Simulation summary

BaSr2O3 (No. 164) by rigid-ion Morse (force field) → lowest optical phonon at the zone centre (negative if imaginary) 88.83 cm⁻¹